Computed values

crystal  space group  method  formation energy [eV per atom]
Y3Cu2Zn2P5  R-3m  r2SCAN meta-GGA  -1.1
Ti6Os7P5  P-6  r2SCAN meta-GGA  -0.8
LuSn2NbO6  I4/m, no. 87  r2SCAN meta-GGA  -2.3
ThPdAs  P6_3/mmc, no. 194  r2SCAN meta-GGA  -1.2